First-principles data

Task: estimate the transition-state theory on ωB97M-V//PBE0-D3(BJ) result for the gas-phase reaction Zr(NMe2)4 + HF → ZrF(NMe2)3 + HNMe2 (remark: not checked against measurements; the reactants first form a complex; the barrier from the reactants' complex may be much higher).
Answer: log10 of the rate per molecule in s⁻¹ under 100 Pa of the co-reactant (300 °C) 6.7 and log10 of the rate per molecule in s⁻¹ under 100 Pa of the co-reactant (400 °C) 6.1